First-principles data

Task: estimate the DFT-r2SCAN result for Ni3SnN(221) surface (Pm-3m, no. 221) (non-spin-polarized).
Answer: surface energy per unit area 0.87 J m-2

Task: estimate the r2SCAN+rVV10 result for Fe2PdS4 (Cmmm, no. 65).
Answer: ρ 4.73 g/cm^3, decomposition energy (negative if stable) 85 meV per atom, crystal binding energy relative to isolated atoms 4.25 eV/atom and density of states at the Fermi level 0.46 per eV per atom

Q: What does DFT-r2SCAN give for GaHf3N5 (P2_1/m, no. 11)?
A: The ρ is 9.85 g/cm^3, the decomposition energy (negative if stable) is 56 meV per atom and the crystal binding energy relative to isolated atoms is 6.64 eV/atom.

Task: estimate the DFT-r2SCAN result for the (11-23) surface of ScTiFe3Si (P63mc).
Answer: surface energy per unit area 2.32 J m-2

Task: estimate the DFT-r2SCAN result for TiAg5Hg (P4/mmm, no. 123).
Answer: atomic volume 19.7 Å^3/atom

Task: estimate the DFT-r2SCAN result for BaZn2S3 (Pmmm, no. 47).
Answer: calculated bandgap energy 1.10 eV

Q: What does DFT-r2SCAN give for HfTi8PbSi2C6 (P3m1)?
A: The atomic volume is 12.9 Å^3/atom.

Task: estimate the DFT-r2SCAN result for Mn2O3 (Pnma, no. 62).
Answer: heat of formation -2.00 eV/atom
Experiment gives Mn2O3 (phase not stated) a formation enthalpy of -959 kJ/mol (298 K).